First-principles data

When tetragonal AgPO3 (space group P41) is calculated with PBE, the formation energy is -1.51 eV atom⁻¹.